formula	space group	system	method	remark	highest-frequency Γ mode without LO–TO splitting [cm⁻¹]
Ti2VRuN4	P-6m2	-	HSE06	without LO-TO splitting	705
Cs2PoI6	Fm-3m	+3% biaxial strain in the (110) plane	r2SCAN	without LO-TO splitting	137
LiYbRhSb	F-43m	-	SevenNet-0 (machine-learned potential)	without LO-TO splitting	304
Ag4SnBi	F-43m	-	LDA	without LO-TO splitting	233
TiWO5	C2/c	-	SevenNet-0 (machine-learned potential)	without LO-TO splitting	971
CoPt3Ni3	Imm2	-	PET-OMat-S (machine-learned potential)	without LO-TO splitting	249
ZnRhSi2	P4/nmm	-	PET-OMAD-S (machine-learned potential)	without LO-TO splitting	447
KSnH	P21/m	-	BEEF-vdW	without LO-TO splitting	1402
AgRuNi2C	P4/mmm	-	MACE-MPA-0 (machine-learned potential)	without LO-TO splitting	527
EuCo4Sb3	P4/mmm	-	PBEsol	without LO-TO splitting	271
Mn4GaGe3	R3	-	MACE-MPA-0 (machine-learned potential)	without LO-TO splitting	242
W2CoNiAl4	P4mm	-	PBEsol	without LO-TO splitting	373